{"compound": "monoclinic intermetallic La3Co2Sn7", "space_group": "P2/m", "system": "Ni dopant on a Co site, 1 out of 4", "method": "vdW-DF-cx", "density of electronic states g(E) within roughly 0.4 eV on either side of the Fermi level [states/eV per atom]": 0.597}
{"compound": "La2Ir2Cu", "space_group": "C2/m", "method": "optB88-vdW", "density of electronic states g(E) within roughly 0.4 eV on either side of the Fermi level [states/eV per atom]": 0.611}